First-principles data

Task: estimate the RPBE on rescaled rev-vdW-DF2 geometries result for inward transport of silicon atoms at the (100)-oriented copper surface (areal density 1.7 Si nm⁻², inward hop from the lowest-energy on-surface site to the lowest-energy site between 2.15 and 4.3 Å deep) (remark: not checked against measurements; a whole plane shifted sideways, so it may depend on the slab's size; the saddle leads to a state with a displaced host atom).
Answer: overall barrier (without zero-point energy) 2.15 eV

Task: estimate the RPBE on r²SCAN geometries result for palladium diffusing by the vacancy mechanism in NiSi2 [Fm-3m] (substitutional on the Si site, paired with V_Si) (remark: not checked against measurements; a lower, disordered structure isn't counted; may not be converged with the cell's size).
Answer: solute-vacancy binding energy (positive if they attract) -0.29 eV

Q: What does PBEsol give for the band of the Mo-Cl stretch of Cl bonded to Mo (one mode per cell) at the reacting site before the step MoO2Cl* → MoO2* + Cl* (earlier: MoO2Cl2 dissociates at its bond to Cl) on uncovered (111) face of rhodium (A_cell = 1.0 nm²) (remark: not checked against measurements)?
A: The infrared intensity (per cell, field normal to the surface) is 37 km/mol.

Task: estimate the r²SCAN+rVV10 result for a single Al adatom at an Cu-substituted B-type step of Al(111), with every second edge atom replaced by Cu (remark: this method missed its lab check on metal adatoms; the added element's arrangement is assumed).
Answer: adsorption energy at the step's foot, from the free atom (negative if bound) -3.456 eV

Task: estimate the HSE06 ΔSCF on r²SCAN+rVV10 geometries result for a Ni atom (in C8H18N2Ni; bonded to H and 2 N, and to 2 Si of the surface) of the adsorbed product of the step Si-H* + Ni(iPr-amd)2 → Si-Ni(iPr-amd)* + HiPr-amd (iPr-amd = N,N'-diisopropylacetamidinato) on H-terminated Si(100)-(2×1) (one H per dimer atom) (adsorbed at an areal density of 0.85/nm²) (remark: its lab check passed, but had no case like this; its calibration, in a metal, may not carry over; the product may have lower forms; less sure for a transition metal in a compound).
Answer: core-level Ni 2p3/2 binding energy (from the vacuum level of the adsorbate-free surface, calibrated to one measured line) 858.30 eV

Q: What does HSE06 give for Ga on Al's site next to Si on Al's site in alpha-Al2O3 [R-3c] (in its lowest form at each charge) (remark: not checked against measurements)?
A: The change in formation energy at a hydrostatic volume change of -1.5% (charge -1, Fermi level at the valence band top) is 274 meV, the change in formation energy at a hydrostatic volume change of +1.5% (charge -1, Fermi level at the valence band top) is -274 meV, the change in formation energy at -2% biaxial strain in the (001) plane (charge -1, Fermi level at the valence band top) is 663 meV, the change in formation energy at +2% biaxial strain in the (001) plane (charge -1, Fermi level at the valence band top) is -870 meV, the change in formation energy at -1% strain under uniaxial stress along [100] in the most favourable orientation (charge -1, Fermi level at the valence band top) is 109 meV and the change in formation energy at +1% strain under uniaxial stress along [100] in the most favourable orientation (charge -1, Fermi level at the valence band top) is -160 meV.

Task: estimate the PBEsol ΔSCF on r²SCAN+rVV10 geometries result for a surface Hf atom (bonded to 6 O, and to N of the adsorbate; 0.8 Å below the adsorbate-free surface's top heavy atom) beside intact adsorbed SiH3(NiPr2) on bare (-111) surface of monoclinic HfO2 (adsorbed at an areal density of 0.76/nm²) (remark: its lab check passed, but had no case like this; its calibration, in a metal, may not carry over; at best metastable, as a reacted form is lower; less sure for a transition metal in a compound).
Answer: core-level Hf 4f7/2 binding energy (from the vacuum level of the adsorbate-free surface, calibrated to one measured line) 21.19 eV

Q: What does r²SCAN molecular dynamics give for the recoil ejection of Mo from the surface of N/Mo(110) at a coverage of 1.2 atoms/nm² (outward kick perpendicular to the surface on the Mo atom (10 Mo-Mo plus 1 Mo-N surface bonds, 1.10 Å below the top atom), 0.84 nm² supercell at 0 K, one trajectory after 9.643 eV recoil)?
A: The kinetic energy of the Mo along the normal (at 109.72 fs) is 1.81 eV, the kinetic energy of the Mo along the normal (at 137.79 fs) is 1.09 eV, the kinetic energy of the Mo along the normal (at 177.09 fs) is 0.53 eV and the kinetic energy of the Mo along the normal (at 233.23 fs) is 0.35 eV.

Task: estimate the r²SCAN on HSE06 geometries result for Nb on Zr's site next to interstitial F in monoclinic ZrO2 [P21/c] (charge -1, spin 1/2, about C1 symmetry, nucleus: Zr with 7 O at 2.04 to 2.30 Å, 3.8 Å from the atom with the most spin) (remark: hardly checked against measurements for such a metal; the isotropic part lacks core polarization; in a test radical the isotropic part was over 25% off the all-electron value).
Answer: axial ⁹¹Zr hyperfine coupling b (A∥ = a + 2b) -0.98 MHz

Task: estimate the rev-vdW-DF2 result for Zn(C2H5)2 on ruthenium(0001) with a Me-amd precoverage of 3.1 per nm² (1.59 nm² cell, Me-amd: N,N'-dimethylacetamidinate) (remark: this method missed its lab check on clean surfaces).
Answer: adsorption energy (negative if bound) -0.72 eV

Q: What does r2SCAN give for an O atom (bonded to 1 In, 1 Ga and 2 Zn; 2.83 Å from the defect) at interstitial H (charge -1; as H on metal; nearest metals Zn at 1.7 Å, Zn at 1.8 Å, Ga at 3.1 Å, Zn at 3.1 Å and Ga at 3.2 Å) in amorphous In-Ga-Zn oxide (In:Ga:Zn = 3:2:1) (remark: such values missed their lab check; a learned potential made the glass; usually not the lowest form at this charge)?
A: The quadrupole coupling C_Q of ¹⁷O is -4.37 MHz and the field-gradient asymmetry η is 0.34.

Q: What does HSE06 + one-dimensional multiphonon theory give for a defect pair of the oxygen vacancy and silicon on the hafnium site in ordered Hf0.5Zr0.5O2 [Pc] (at an O site coordinated by 2 Hf and 1 Zr (mean distance 2.11 Å), magnetic moment 1 μB in charge state +1 and 0 μB in charge state 0, metastable configuration in charge state +1) (remark: it has rearranged away from the named sites; one charge is never the lowest (negative U); other routes probably dominate; depends on where the coupling is taken; such values missed their lab check badly, and real capture can be far faster)?
A: The direct multiphonon capture cross-section at 300 K (electron capture at charge +1) is 1.9e-17 cm², the direct multiphonon capture cross-section at 150 K (electron capture at charge +1) is 3.6e-18 cm², the direct multiphonon capture cross-section at 450 K (electron capture at charge +1) is 8.8e-17 cm², the direct multiphonon capture coefficient at 300 K (electron capture at charge +1) is 1.6e-10 cm³/s and the activation energy of the capture cross-section near 300 K (electron capture at charge +1) is 0.09 eV.